Calculated properties

HSE06 hybrid DFT run on AlSiO3(OH) phase Egg, (10-1) surface plane, O termination above H, from the bulk band edges finished: conduction band minimum below the vacuum level = 0.8 eV
r2SCAN with HSE06 band edges run on Dy2ZnS4 in Pnma, Zn on Dy's site, site 4a at 0 0 0 finished: emission linewidth at 300 K for electron capture by the 0 charge state = 0.44 eV